monoclinic HfO2 [P21/c], Lu on Hf's site next to Ti on Hf's site, charge 0, spin 1/2, about C1 symmetry, nucleus: O with 1 Ti at 2.08 Å and 2 Hf at 2.23 to 2.27 Å, with the most spin by r²SCAN on HSE06 geometries (remark: in a test radical the isotropic part was over 25% off the all-electron value) → isotropic ¹⁷O hyperfine coupling a -85.3 MHz, axial ¹⁷O hyperfine coupling b (A∥ = a + 2b) -105 MHz
alpha-aluminum oxide [R-3c], fluorine-on-oxygen substitution complexed with a chlorine-on-oxygen substitution, charge +1, spin 1/2, about C1 symmetry, nucleus: O with 4 Al at 1.83 to 2.04 Å, 2.04 Å from the atom with the most spin by DFT-HSE06 (remark: this charge is never the stable one) → isotropic ¹⁷O hyperfine coupling a -131 MHz, axial ¹⁷O hyperfine coupling b (A∥ = a + 2b) -10.6 MHz, quadrupole coupling eQVzz/h of ¹⁷O 3.10 MHz, field-gradient asymmetry η 0.44, net spin on the atom (in its Voronoi cell) 0.086 electrons, net s spin on the atom (in its PAW sphere) 0.014 electrons
rutile SnO2 [P42/mnm], F on O's site next to N on O's site, charge +1, spin 1/2, about C2v symmetry, nucleus: O with 3 Sn at 2.07 Å, 2.94 Å from the atom with the most spin, mean of 4 alike by PBEsol on HSE06 geometries → isotropic ¹⁷O hyperfine coupling a 0.05 MHz, axial ¹⁷O hyperfine coupling b (A∥ = a + 2b) -2.78 MHz, quadrupole coupling eQVzz/h of ¹⁷O 6.16 MHz, net spin on the atom (in its Voronoi cell) 0.014 electrons
rock-salt magnesium oxide, zirconium-on-magnesium substitution, charge 0, spin 1, about D4h symmetry, nucleus: O with 6 Mg at 2.10 to 2.11 Å, 3.64 Å from the atom with the most spin, mean of 8 alike by DFT-HSE06 → isotropic ¹⁷O hyperfine coupling a -0.28 MHz, axial ¹⁷O hyperfine coupling b (A∥ = a + 2b) -0.25 MHz, quadrupole coupling eQVzz/h of ¹⁷O 0.05 MHz, net spin on the atom (in its Voronoi cell) 0.003 electrons
ordered Hf<sub>0.5</sub>Zr<sub>0.5</sub>O<sub>2</sub> [Pc], yttrium-on-hafnium substitution complexed with a nitrogen-on-oxygen substitution, polar orthorhombic phase, Hf and Zr in alternate (001) planes, charge +3, spin 1/2, on the O site with 2 Hf and 1 Zr at a mean 2.11 Å, about C1 symmetry, nucleus: O with 1 N at 1.33 Å, 2 Zr at 2.24 to 2.27 Å and 1 Hf at 2.70 Å, 1.33 Å from the atom with the most spin by DD-PBE0 on HSE06 geometries → isotropic ¹⁷O hyperfine coupling a -20.4 MHz, axial ¹⁷O hyperfine coupling b (A∥ = a + 2b) -38.4 MHz, quadrupole coupling eQVzz/h of ¹⁷O -11.5 MHz, net spin on the atom (in its Voronoi cell) 0.210 electrons
tetragonal STO, gold-on-titanium substitution, charge 0, spin 1/2, about C1 symmetry, nucleus: O with 1 Ti at 1.87 Å, 1 Au at 2.14 Å and 3 Sr at 2.54 to 2.89 Å, 2.14 Å from the atom with the most spin by r²SCAN on HSE06 geometries (remark: this charge is never the stable one; some of the distortion may be the host's own; in a test radical the isotropic part was over 25% off the all-electron value) → isotropic ¹⁷O hyperfine coupling a -118 MHz, axial ¹⁷O hyperfine coupling b (A∥ = a + 2b) -31.9 MHz
carbon (C) [Fd-3m], substitutional tin dopant complexed with a substitutional oxygen dopant, charge -1, spin 1/2, about C1 symmetry, nucleus: O with 1 C at 1.30 Å and 1 Sn at 1.84 Å, part of the defect, 1.87 Å from the atom with the most spin by DFT-HSE06 → isotropic ¹⁷O hyperfine coupling a -204 MHz, axial ¹⁷O hyperfine coupling b (A∥ = a + 2b) -10.9 MHz, quadrupole coupling eQVzz/h of ¹⁷O -9.40 MHz, field-gradient asymmetry η 0.64, net spin on the atom (in its Voronoi cell) 0.088 electrons, net s spin on the atom (in its PAW sphere) 0.022 electrons
monoclinic zirconium dioxide [P2<sub>1</sub>/c], chlorine-on-oxygen substitution complexed with a calcium-on-zirconium substitution, charge 0, spin 1/2, on the O site with 3 Zr at a mean 2.09 Å, about C1 symmetry, nucleus: O with 2 Zr at 2.13 to 2.22 Å, 1 Ca at 2.31 Å, 1 Cl at 2.43 Å and 1 O at 2.44 Å, with the most spin by DFT-HSE06 (remark: this charge is never the stable one) → isotropic ¹⁷O hyperfine coupling a -45.3 MHz, axial ¹⁷O hyperfine coupling b (A∥ = a + 2b) -117 MHz, quadrupole coupling eQVzz/h of ¹⁷O -12.9 MHz, field-gradient asymmetry η 0.08, net spin on the atom (in its Voronoi cell) 0.747 electrons, net s spin on the atom (in its PAW sphere) 0.011 electrons
α-quartz GeO2 [P3121], N on O's site next to Y on Ge's site, charge +1, spin 1/2, about C1 symmetry, nucleus: O with 1 N at 1.33 Å and 1 Ge at 1.84 Å, 1.33 Å from the atom with the most spin by PBEsol on HSE06 geometries (remark: a lower, rearranged state exists) → isotropic ¹⁷O hyperfine coupling a -13.2 MHz, axial ¹⁷O hyperfine coupling b (A∥ = a + 2b) -50.0 MHz, quadrupole coupling eQVzz/h of ¹⁷O -10.6 MHz, net spin on the atom (in its Voronoi cell) 0.290 electrons
quartz (silica) [P3<sub>2</sub>21], zirconium-on-silicon substitution complexed with a sulfur-on-oxygen substitution, charge +1, spin 1/2, about C1 symmetry, nucleus: O with 2 Si at 1.60 to 1.62 Å, 3.05 Å from the atom with the most spin, the lower in isotropic coupling's size of 2 such by r²SCAN on HSE06 geometries (remark: in a test radical the isotropic part was over 25% off the all-electron value) → isotropic ¹⁷O hyperfine coupling a -2.96 MHz, axial ¹⁷O hyperfine coupling b (A∥ = a + 2b) -2.78 MHz
β-gallium(III) oxide [C2/m], tin-on-gallium substitution complexed with a lithium-on-gallium substitution, charge +1, spin 1, on the Ga site with 4 O at a mean 1.84 Å and the Ga site with 6 O at a mean 2.00 Å, about Cs symmetry, nucleus: O with 3 Ga at 1.85 to 1.96 Å, 2.51 Å from the atom with the most spin, mean of 2 alike by DFT-HSE06 → isotropic ¹⁷O hyperfine coupling a -15.2 MHz, axial ¹⁷O hyperfine coupling b (A∥ = a + 2b) -10.2 MHz, quadrupole coupling eQVzz/h of ¹⁷O 3.78 MHz, field-gradient asymmetry η 0.05, net spin on the atom (in its Voronoi cell) 0.114 electrons, net s spin on the atom (in its PAW sphere) 0.004 electrons
cubic yttria [Ia-3], hydrogen interstitial defect complexed with a silicon-on-yttrium substitution, charge +1, spin 1/2, on the Y site with 6 O at a mean 2.28 Å, about C1 symmetry, nucleus: O with 1 Si at 1.67 Å and 3 Y at 2.36 to 2.54 Å, 1.67 Å from the atom with the most spin by DFT-HSE06 (remark: this charge is never the stable one) → isotropic ¹⁷O hyperfine coupling a -52.9 MHz, axial ¹⁷O hyperfine coupling b (A∥ = a + 2b) -10.4 MHz, quadrupole coupling eQVzz/h of ¹⁷O -3.07 MHz, field-gradient asymmetry η 0.43, net spin on the atom (in its Voronoi cell) 0.065 electrons, net s spin on the atom (in its PAW sphere) 0.006 electrons
IGZO (InGaZnO<sub>4</sub>) [P2/m], tungsten-on-indium substitution, Ga and Zn ordered in rows, charge +2, spin 1/2, on the In site with 6 O at a mean 2.19 Å, about Ci symmetry, nucleus: O with 1 W at 2.01 Å, 1 Zn at 2.06 Å and 2 In at 2.22 to 2.24 Å, 2.01 Å from the atom with the most spin, mean of 2 alike by DD-PBE0 on HSE06 geometries (remark: sensitive to the k-mesh) → isotropic ¹⁷O hyperfine coupling a -3.73 MHz, axial ¹⁷O hyperfine coupling b (A∥ = a + 2b) -5.12 MHz, quadrupole coupling eQVzz/h of ¹⁷O -0.96 MHz, net spin on the atom (in its Voronoi cell) 0.042 electrons
hexagonal lanthana, cobalt-on-lanthanum substitution, charge +1, spin 5/2, about C3v symmetry, nucleus: O with 1 Co at 1.84 Å and 3 La at 2.40 Å, 1.84 Å from the atom with the most spin by DD-PBE0 on HSE06 geometries → isotropic ¹⁷O hyperfine coupling a -13.2 MHz, axial ¹⁷O hyperfine coupling b (A∥ = a + 2b) -5.14 MHz, quadrupole coupling eQVzz/h of ¹⁷O -3.60 MHz, net spin on the atom (in its Voronoi cell) 0.336 electrons